According to PBEsol+DMFT, Ti2FePtN (Cmmm) has a largest lasting moment of a d shell in the paramagnet of 1.020 μB, a largest instantaneous moment of a d shell of 2.012 μB and a mass enhancement of the quasiparticles of 1.943.